compound & symmetry & method & result & measured \\
\hline
rhombohedral TaNbSnC (tantalum niobium tin carbide) & R-3m & r2SCAN & density 10.27 g cm⁻³; cohesion energy 6.74 eV atom⁻¹; N(E$_F$) 0.569 per eV per atom & - \\
LaTa7O19 & P-6c2 & r2SCAN & density 8.40 g cm⁻³; energy relative to competing phases -14 meV per atom; cohesion energy 7.42 eV atom⁻¹ & - \\
NiAs-type BeTe & P63/mmc & r²SCAN+rVV10 & density 5.89 g cm⁻³; energy relative to competing phases 544 meV per atom; cohesion energy 3.10 eV atom⁻¹; N(E$_F$) 0.12 per eV per atom & BeTe (F-43m): density = 5.09 g/cm³, cohesive energy = 661 kJ/mol, or 3.43 eV per atom (heats of formation) \\
ZnTaN2 & R3m & r2SCAN & density 10.17 g cm⁻³; cohesion energy 5.42 eV atom⁻¹; N(E$_F$) 0.391 per eV per atom & - \\
rhombohedral Ni$_2$Al$_4$Se (nickel aluminum selenide) & R-3m & r2SCAN & density 4.35 g cm⁻³; energy relative to competing phases 122 meV per atom; cohesion energy 4.32 eV atom⁻¹; N(E$_F$) 0.31 per eV per atom & - \\
Ru2TaWO8 & Imm2 & r2SCAN & density 8.72 g cm⁻³; energy relative to competing phases 55 meV per atom; cohesion energy 6.26 eV atom⁻¹; N(E$_F$) 0.29 per eV per atom & - \\
orthorhombic RbTaI$_2$Br$_4$ & Ama2 & r²SCAN+rVV10 & density 4.53 g cm⁻³; energy relative to competing phases 33 meV per atom; cohesion energy 3.36 eV atom⁻¹ & - \\
tetragonal Ta$_7$Nb$_2$InS$_2$ (tantalum niobium indium sulfide) & P4/mmm & r2SCAN & density 11.99 g cm⁻³; cohesion energy 6.76 eV atom⁻¹; N(E$_F$) 0.77 per eV per atom & - \\
monoclinic TlCo$_2$O$_4$ (thallium cobalt oxide) & P2$_1$/m & r2SCAN & density 7.32 g cm⁻³; cohesion energy 4.44 eV atom⁻¹; N(E$_F$) 0.298 per eV per atom & - \\
trigonal Ag$_2$HfTeO$_6$ & P-31c & r2SCAN & density 7.25 g cm⁻³; energy relative to competing phases 38 meV per atom; cohesion energy 4.72 eV atom⁻¹ & - \\
monoclinic CuGa$_3$V$_4$O$_{16}$ (copper gallium vanadium oxide) & P2/m & r²SCAN+U & density 4.44 g cm⁻³; energy relative to competing phases 17 meV per atom & - \\
BaNbF6 & C2/m & r2SCAN & density 4.70 g cm⁻³; energy relative to competing phases 39 meV per atom; cohesion energy 5.38 eV atom⁻¹ & - \\
TiSi39C40 & Pm & OFR2 & density 3.21 g cm⁻³ & - \\
hexagonal KNbSe$_2$ (potassium niobium selenide) & P-6m2 & r²SCAN+rVV10 & density 5.34 g cm⁻³; cohesion energy 4.47 eV atom⁻¹ & - \\
Bi2Fe4O9 & Pbam & r2SCAN & density 6.41 g cm⁻³; energy relative to competing phases -1 meV per atom; cohesion energy 4.81 eV atom⁻¹ & density = 6.51 g/cm³ (orthorhombic, ceramic) \\
C15 TaCo2 & Fd-3m & r2SCAN & density 12.89 g cm⁻³; cohesion energy 5.91 eV atom⁻¹; N(E$_F$) 0.684 per eV per atom & TaCo2 (α, MgZn2 type, P63/mmc): density = 12.73 g/cm³ (X-ray density, X-ray diffraction) \\
hexagonal ScB$_3$C$_3$ & P-62m & r2SCAN & density 2.62 g cm⁻³; cohesion energy 6.84 eV atom⁻¹ & - \\
orthorhombic ordered In$_{0.875}$Al$_{0.125}$As & P2$_1$2$_1$2 & r²SCAN+rVV10 & density 5.43 g cm⁻³; energy relative to competing phases 2 meV per atom; cohesion energy 3.31 eV atom⁻¹ & - \\
triclinic Cu$_3$Ga$_9$O$_{16}$ (copper gallium oxide) & P-1 & r²SCAN+U+rVV10 & density 6.03 g cm⁻³; energy relative to competing phases 36 meV per atom & - \\
tetragonal Ni$_5$AlSiTe$_2$ & I4mm & r2SCAN & density 7.56 g cm⁻³; energy relative to competing phases 101 meV per atom; cohesion energy 4.34 eV atom⁻¹; N(E$_F$) 0.46 per eV per atom & - \\
Li2MoO4 & I-42d & r2SCAN & density 3.31 g cm⁻³; energy relative to competing phases 16 meV per atom; cohesion energy 5.18 eV atom⁻¹ & Li2MoO4 (R-3): density = 3.03 g/cm³ (single crystal) \\
Sc7GaN7 & Cmcm & r2SCAN & density 4.45 g cm⁻³; energy relative to competing phases 57 meV per atom; cohesion energy 6.28 eV atom⁻¹; N(E$_F$) 0.08 per eV per atom & - \\
Ni4GaSi7 & I41/a & r2SCAN & density 5.29 g cm⁻³; energy relative to competing phases -11 meV per atom; cohesion energy 4.89 eV atom⁻¹; N(E$_F$) 0.22 per eV per atom & - \\
α-iron tetraphosphide & - & r2SCAN & density 4.16 g cm⁻³; energy relative to competing phases 6 meV per atom; cohesion energy 3.99 eV atom⁻¹ & density = 4.133 g/cm³ (monoclinic) \\
tetragonal TaMoN (tantalum molybdenum nitride) & P4/nmm & r2SCAN & density 13.06 g cm⁻³; energy relative to competing phases 19 meV per atom; cohesion energy 7.01 eV atom⁻¹; N(E$_F$) 0.23 per eV per atom & - \\
tetragonal Nd$_3$Si$_6$N$_{11}$ & P4bm & HSEsol & density 5.18 g cm⁻³; energy relative to competing phases -55 meV per atom & - \\
monazite-type neodymium orthoarsenate & - & r2SCAN & density 5.89 g cm⁻³; energy relative to competing phases 8 meV per atom & - \\
orthorhombic MnFe$_2$B (manganese iron boride) & Pnma & r2SCAN & density 7.14 g cm⁻³; energy relative to competing phases 51 meV per atom; cohesion energy 4.87 eV atom⁻¹; N(E$_F$) 0.34 per eV per atom & - \\
Heusler Ru$_2$TaAl & Fm-3m & r2SCAN & density 11.73 g cm⁻³; energy relative to competing phases -205 meV per atom; cohesion energy 6.87 eV atom⁻¹; N(E$_F$) 0.01 per eV per atom & - \\
trigonal CsSc$_2$S$_3$ (cesium scandium sulfide) & P-3m1 & LDA & density 4.16 g cm⁻³; energy relative to competing phases 3 meV per atom; N(E$_F$) 0.28 per eV per atom & - \\
monoclinic Zr$_6$Pb$_2$C$_3$Bi$_4$ & C2/m & r2SCAN & density 8.70 g cm⁻³; cohesion energy 5.41 eV atom⁻¹; N(E$_F$) 0.238 per eV per atom & - \\
BaHf3N4 & R-3m & r2SCAN & density 11.21 g cm⁻³; energy relative to competing phases 58 meV per atom; cohesion energy 6.72 eV atom⁻¹; N(E$_F$) 0.26 per eV per atom & - \\